When Mo(C5H5)(CO)3H in the solid state (P21/c molecular crystal with 4 formula units in the primitive unit cell) is calculated with PBE0-D4//rev-vdW-DF2 (remark: the same calculation in rev-vdW-DF2 missed its lab check on differences between like compounds), the static sublimation energy (no vibrations) is 81.2 kJ/mol, the sublimation enthalpy at 298 K is 75.8 kJ/mol and the D4 dispersion part of the static sublimation energy is 76.8 kJ/mol.

When solid Co(C13H15)2 (C13H15 has SMILES CC(C)(C)[c-]1ccc2ccccc21) (molecular crystal, space group P21/c, 2 formula units per primitive cell) is calculated with r2SCAN-D4//rev-vdW-DF2 (remark: the same calculation in rev-vdW-DF2 missed its lab check on differences between like compounds), the static sublimation energy (no vibrations) is 126.3 kJ/mol, the sublimation enthalpy at 298 K (estimated as the static energy minus 2RT) is 121.3 kJ/mol and the D4 dispersion part of the static sublimation energy is 88.5 kJ/mol.

When the sublimation 1/2 In2(dmap)2(Me)4(s) → InC7H18NO(g) (molecular crystal, space group P21/c, 4 formula units per primitive cell, an ordered model of a disordered crystal) is calculated with r2SCAN+rVV10//rev-vdW-DF2 (remark: the same calculation in rev-vdW-DF2 missed its lab check on differences between like compounds), the static sublimation energy (no vibrations) is 143.4 kJ/mol and the sublimation enthalpy at 298 K (estimated as the static energy minus 2RT) is 138.5 kJ/mol.

When the sublimation Zn2(S2CNEt2)4(s) → Zn2(S2CNEt2)4(g) (P21/c molecular crystal with 2 formula units in the primitive unit cell) is calculated with PBE0-D4//rev-vdW-DF2 (remark: the same calculation in rev-vdW-DF2 missed its lab check on differences between like compounds), the static sublimation energy (no vibrations) is 224.5 kJ/mol, the sublimation enthalpy at 298 K is 220.3 kJ/mol and the D4 dispersion part of the static sublimation energy is 219.9 kJ/mol.

When solid Nb(C8H5F3NO)(OiPr)4 (C8H5F3NO has SMILES [O-]C(=Cc1ccccn1)C(F)(F)F) (P21/c molecular crystal with 4 formula units in the primitive unit cell) is calculated with r2SCAN+rVV10//rev-vdW-DF2 (remark: the same calculation in rev-vdW-DF2 missed its lab check on differences between like compounds), the static sublimation energy (no vibrations) is 146.1 kJ/mol and the sublimation enthalpy at 298 K (estimated as the static energy minus 2RT) is 141.2 kJ/mol.

When solid Mo(C5Me5)(CH2SiMe3)O2 (CH2SiMe3 has SMILES C[Si](C)(C)[CH2-]) (molecular crystal, space group Pnma, 4 formula units per primitive cell, hypothetical packing copied from the W analogue) is calculated with rev-vdW-DF2 (remark: this method missed its lab check on differences between like compounds; this functional's sublimation energies depend on the pseudopotentials), the static sublimation energy (no vibrations) is 126.6 kJ/mol, the sublimation enthalpy at 298 K (estimated as the static energy minus 2RT) is 121.6 kJ/mol, the energy to separate the crystal into unrelaxed molecules is 136.0 kJ/mol and the energy change of a free molecule on relaxing from its shape in the crystal is -9.5 kJ/mol.

We ran r2SCAN-D4//rev-vdW-DF2 on solid Hf(C5Me5)(C7H15N2)(Me)2 (C7H15N2 has SMILES CCN=C[N-]C(C)(C)C) (ordered P21/c representation of a disordered molecular crystal, 4-formula-unit primitive cell, hypothetically packed as in the analogous Zr compound) (remark: the same calculation in rev-vdW-DF2 missed its lab check on differences between like compounds) and found that its static sublimation energy (no vibrations) is 114.0 kJ/mol, its sublimation enthalpy at 298 K (estimated as the static energy minus 2RT) is 109.0 kJ/mol and its D4 dispersion part of the static sublimation energy is 77.3 kJ/mol.

When the vaporization of 1/2 In2I6(s) as InI3(g) (molecular crystal, SG P21/c, 2 f.u./primitive cell, hypothetical packing modeled on the Ga analog) is calculated with r2SCAN+rVV10//rev-vdW-DF2 (remark: the same calculation in rev-vdW-DF2 missed its lab check on differences between like compounds; the real compound may be bridged, and far less volatile), the static sublimation energy (no vibrations) is 115.4 kJ/mol and the sublimation enthalpy at 298 K is 110.4 kJ/mol.

We ran r2SCAN-D4//rev-vdW-DF2 on the vaporization of 1/2 Mo2O2Cl8(s) as MoCl4O(g) (crystalline molecular solid, P-1 symmetry, primitive-cell Z = 1) (remark: the same calculation in rev-vdW-DF2 missed its lab check on differences between like compounds) and found that its static sublimation energy (no vibrations) is 66.8 kJ/mol and its sublimation enthalpy at 298 K is 61.9 kJ/mol.

When solid Hf(C5H5)2Cl2 (molecular crystal, space group P-1, 4 formula units per primitive cell, hypothetical packing copied from the Zr analogue) is calculated with PBE0-D4//rev-vdW-DF2 (remark: the same calculation in rev-vdW-DF2 missed its lab check on differences between like compounds), the static sublimation energy (no vibrations) is 100.3 kJ/mol, the sublimation enthalpy at 298 K is 95.1 kJ/mol and the D4 dispersion part of the static sublimation energy is 88.2 kJ/mol.

When SiBr4 in the solid state (P21/c molecular crystal with 4 formula units in the primitive unit cell) is calculated with rev-vdW-DF2 (remark: this method missed its lab check on differences between like compounds; this functional's sublimation energies depend on the pseudopotentials), the static sublimation energy (no vibrations) is 62.7 kJ/mol, the sublimation enthalpy at 298 K is 57.8 kJ/mol, the energy to separate the crystal into unrelaxed molecules is 62.8 kJ/mol and the energy change of a free molecule on relaxing from its shape in the crystal is -0.1 kJ/mol.

When solid Sc(C8H17N2)3 (C8H17N2 has SMILES CC[N-]C(C)=NC(C)(C)C) (molecular crystal, SG P21/c, 4 f.u./primitive cell, hypothetical packing modeled on the Gd analog) is calculated with r2SCAN+rVV10//rev-vdW-DF2 (remark: the same calculation in rev-vdW-DF2 missed its lab check on differences between like compounds), the static sublimation energy (no vibrations) is 150.4 kJ/mol and the sublimation enthalpy at 298 K (estimated as the static energy minus 2RT) is 145.4 kJ/mol.

We ran r2SCAN-D4//rev-vdW-DF2 on the sublimation Zr2(acac)2(OiPr)6(s) → Zr2(acac)2(OiPr)6(g) (crystalline molecular solid, P-1 symmetry, primitive-cell Z = 1) (remark: the same calculation in rev-vdW-DF2 missed its lab check on differences between like compounds; the volume may be wrong, to judge by measurements) and found that its static sublimation energy (no vibrations) is 142.5 kJ/mol, its sublimation enthalpy at 298 K is 140.8 kJ/mol and its D4 dispersion part of the static sublimation energy is 106.6 kJ/mol.

When solid Co(C8H17N4)2 (C8H17N4 has SMILES CN(C)N=CC=N[N-]C(C)(C)C) (P-1 molecular crystal with 2 formula units in the primitive unit cell) is calculated with rev-vdW-DF2 (remark: this method missed its lab check on differences between like compounds; this functional's sublimation energies depend on the pseudopotentials), the static sublimation energy (no vibrations) is 136.1 kJ/mol, the sublimation enthalpy at 298 K (estimated as the static energy minus 2RT) is 131.2 kJ/mol, the energy to separate the crystal into unrelaxed molecules is 140.5 kJ/mol and the energy change of a free molecule on relaxing from its shape in the crystal is -4.4 kJ/mol.

We ran r2SCAN+rVV10//rev-vdW-DF2 on solid Hf(C8H13O3)2(OiPr)2 (C8H13O3 has SMILES CC([O-])=CC(=O)OC(C)(C)C) (C2/c molecular crystal with 2 formula units in the primitive unit cell) (remark: the same calculation in rev-vdW-DF2 missed its lab check on differences between like compounds) and found that its static sublimation energy (no vibrations) is 144.3 kJ/mol and its sublimation enthalpy at 298 K is 140.7 kJ/mol.

We ran r2SCAN-D4//rev-vdW-DF2 on the sublimation 1/2 Cu2(C9H18N2)2(OtBu)2(s) → CuC13H27N2O(g) (C9H18N2 has SMILES CC(C)N1[C-]=[N+](C(C)C)CC1) (molecular crystal, space group P21/c, 2 formula units per primitive cell) (remark: the same calculation in rev-vdW-DF2 missed its lab check on differences between like compounds) and found that its static sublimation energy (no vibrations) is 138.9 kJ/mol and its sublimation enthalpy at 298 K (estimated as the static energy minus 2RT) is 134.0 kJ/mol.

When the vaporization of 1/2 W2Cl10(s) as WCl5(g) (molecular crystal, P-1, Z = 1 per primitive cell, hypothetical packing taken from the Mo analogue) is calculated with r2SCAN+rVV10//rev-vdW-DF2 (remark: the same calculation in rev-vdW-DF2 missed its lab check on differences between like compounds; the crystal's electronic state is unsure), the static sublimation energy (no vibrations) is 105.9 kJ/mol and the sublimation enthalpy at 298 K is 100.9 kJ/mol.

We ran PBE0-D4//rev-vdW-DF2 on solid Ru(C7H7O)(C5H5) (C7H7O has SMILES CC([O-])=C1C=CC=C1) (P21/c molecular crystal with 4 formula units in the primitive unit cell) (remark: the same calculation in rev-vdW-DF2 missed its lab check on differences between like compounds) and found that its static sublimation energy (no vibrations) is 101.1 kJ/mol, its sublimation enthalpy at 298 K (estimated as the static energy minus 2RT) is 96.2 kJ/mol and its D4 dispersion part of the static sublimation energy is 95.4 kJ/mol.

When solid Mo(C5H4tBu)2O (C2/c molecular crystal with 2 formula units in the primitive unit cell) is calculated with r2SCAN-D4//rev-vdW-DF2 (remark: the same calculation in rev-vdW-DF2 missed its lab check on differences between like compounds), the static sublimation energy (no vibrations) is 109.0 kJ/mol, the sublimation enthalpy at 298 K (estimated as the static energy minus 2RT) is 104.0 kJ/mol and the D4 dispersion part of the static sublimation energy is 70.4 kJ/mol.

When solid Zr(C15H27NSi)(C5H5)(Me) (C15H27NSi has SMILES Cc1c(C)c(C)[c-]([Si](C)(C)[N-]C(C)(C)C)c1C) (molecular crystal, space group Pna21, 4 formula units per primitive cell, an ordered model of a disordered crystal) is calculated with PBE0-D4//rev-vdW-DF2 (remark: the same calculation in rev-vdW-DF2 missed its lab check on differences between like compounds), the static sublimation energy (no vibrations) is 103.0 kJ/mol, the sublimation enthalpy at 298 K (estimated as the static energy minus 2RT) is 98.1 kJ/mol and the D4 dispersion part of the static sublimation energy is 120.9 kJ/mol.

When solid Ir(cod)(C5H5) (molecular crystal, SG P21/c, 4 f.u./primitive cell, hypothetical packing modeled on the Co analog) is calculated with r2SCAN-D4//rev-vdW-DF2 (remark: the same calculation in rev-vdW-DF2 missed its lab check on differences between like compounds), the static sublimation energy (no vibrations) is 98.1 kJ/mol, the sublimation enthalpy at 298 K (estimated as the static energy minus 2RT) is 93.1 kJ/mol and the D4 dispersion part of the static sublimation energy is 64.0 kJ/mol.

When the sublimation 1/2 Ga2(C5H9O2)2(Et)4(s) → GaC9H19O2(g) (C5H9O2 has SMILES [O-]CC1CCCO1) (molecular crystal, space group P21/c, 4 formula units per primitive cell, hypothetical packing copied from the Al analogue) is calculated with PBE0-D4//rev-vdW-DF2 (remark: the same calculation in rev-vdW-DF2 missed its lab check on differences between like compounds), the static sublimation energy (no vibrations) is 127.7 kJ/mol and the sublimation enthalpy at 298 K (estimated as the static energy minus 2RT) is 122.7 kJ/mol.

When solid Rh(C15H21Si) (C15H21Si has SMILES CC1=C(C)C(C[Si](C)(C)c2ccc[cH-]2)=C1C) (molecular crystal, SG P-1, 4 f.u./primitive cell, hypothetical packing modeled on the Co analog) is calculated with PBE0-D4//rev-vdW-DF2 (remark: the same calculation in rev-vdW-DF2 missed its lab check on differences between like compounds), the static sublimation energy (no vibrations) is 98.2 kJ/mol, the sublimation enthalpy at 298 K (estimated as the static energy minus 2RT) is 93.2 kJ/mol and the D4 dispersion part of the static sublimation energy is 106.9 kJ/mol.

We ran r2SCAN-D4//rev-vdW-DF2 on the sublimation 1/2 Ga2(C2H7N2)2(Me)4(s) → GaC4H13N2(g) (C2H7N2 has SMILES CN(C)[NH-]) (molecular crystal, space group P-1, 1 formula unit per primitive cell) (remark: the same calculation in rev-vdW-DF2 missed its lab check on differences between like compounds) and found that its static sublimation energy (no vibrations) is 145.3 kJ/mol and its sublimation enthalpy at 298 K is 137.6 kJ/mol.